Computed values

According to r²SCAN, moissanite-6H (carborundum) has a calculated largest energy gap near the Fermi level of 2.418 eV and a calculated gap between the highest occupied and lowest unoccupied levels of 2.418 eV. In experiments on it, the band gap is 3.03 eV (6H, 0 K, indirect). At the PBE+D3(BJ) level, a sheet of TiSnS2Se2 [P2/m] (2 layers) shows a cleavage energy of 0.4 J/m^2. At the HSE06@PBE level, a two-dimensional crystal of trigonal ordered In0.5Ga0.5S0.5Se0.5 [P3m1, trigonal] (3-layer) (remark: doubtful) shows a conduction band minimum below the vacuum level of 4.5 eV. At the PET-OMat-S (machine-learned potential) level, the rhombohedral ordered GaP0.4As0.6 (11-20) surface [R3m, rhombohedral] (thickness t = 8.0 Å) shows a surface formation energy of 0.6 J/m^2. At the SCAN level, an Al_{Si} center (next to 4 Si and 8 Ti) in orthorhombic ordered TiSi0.75Ge0.25 [Fmmm, orthorhombic] (with 16.7% aluminum) shows an electronic density of states near the Fermi level (within about 0.4 eV) of 0.550 states/eV per atom. At the HSE level, the InGaO3 II (10-10) surface (thickness t = 11.5 Å) shows a calculated min. direct gap of 2.641 eV. Measurements on bulk InGaO3 (β-Ga2O3 type, C2/m) find a band gap of 3.3 eV (approximate). At the GGA-PBE level, the (100) surface of AgCuIn4 [I422] (6.9 Å film) shows a mean NN distance of 2.790 Å, a slab thickness between the outermost nuclei of 5.629 Å and a minimum distance between any two atoms of 2.735 Å. According to GGA-PBEsol, tetragonal Fe4 Ni7 Pt5 [P-4m2, tetragonal] has a unit-cell edge length a of 3.654 Å and a c of 14.70 Å.